Calculated properties

According to PET-MAD-S 1.6+D3(BJ) (machine-learned potential), Cs₂H₂FCl₃ (Fmm2) (remark: without LO-TO splitting) has an ω_max(Γ) of 2739 cm-1.